Computed values

monoclinic NbLi5O5 in C2/c, neutral Nb-site vacancy, 44-atom simulation cell; r2SCAN; total spin magnetic moment of the cell: 3 μB; max. atomic spin moment m_s: 0.717 μB
orthorhombic CuPdRhTi in Pmmm, Ta replacing Ti, 1 of 8 replaced; MACE-MPA-0 (machine-learned potential); substitution energy: 0.78 eV
TaV2SnS8 in P2/m, In substituting for V (site 2 of 2), 1 in 4; r2SCAN+D3(BJ)-ATM (remark: doubtful: it includes the strain energy of another functional's geometry); substitution energy: 1.83 eV
tetragonal NiTiHf2 in P4/mmm, (110) slab, d_slab = 8.8 Å; HSE06; calculated band gap: 0.00 eV